DFT results

Task: estimate the PBE result for Zn3HgTe4 [P63mc].
Answer: electron effective mass m* 0.06 m_0

Q: What does PBE give for In<sub>3</sub>B<sub>2</sub>N<sub>5</sub> [R3m, #160] (remark: without LO-TO splitting)?
A: The highest-frequency Γ mode without LO–TO splitting is 1232 cm^-1.

Task: estimate the SCAN result for LaBaAlTiO<sub>6</sub> [F-43m, #216] (remark: doubtful).
Answer: hole effective mass (harmonic mean over directions) 1.081 m_0

Q: What does r2SCAN give for AuTaO<sub>4</sub> [P2/c, #13]?
A: The computed VBM–CBM gap is 0.00 eV.